PET-OMat-S (machine-learned potential) gives CuInNiRh in F-43m a lowest ω$_{opt}$(Γ) (< 0 if imaginary) of 153.5 cm-1.